Calculated properties

ordered Sn0.125Si0.875 [P3m1], (0001) plane strained biaxially by +2%, remaining dimensions unchanged | GFN1-xTB (tight binding) | total energy per atom referenced to zero strain: 9.192 meV/atom | mean in-plane stress (negative in compression): 3.097 GPa
BiTaO4 [I41/amd], -3% uniaxial strain along [001], other dimensions held | PET-OMAD-S+D3(BJ) (machine-learned potential) | total energy per atom referenced to zero strain: 11.42 meV/atom | uniaxial stress (+ tensile, − compressive): -8.275 GPa
Hf2N [P42/mnm], (001) plane strained biaxially by +2%, remaining dimensions unchanged | PET-OMat-S (machine-learned potential) | total energy per atom referenced to zero strain: 15.77 meV/atom | mean in-plane stress (negative in compression): 7.771 GPa
Hf2MoN3 [P-3m1], biaxially strained by +2.4% in the (0001) plane | GGA-PBE (remark: doubtful) | total energy per atom referenced to zero strain: 12.12 meV/atom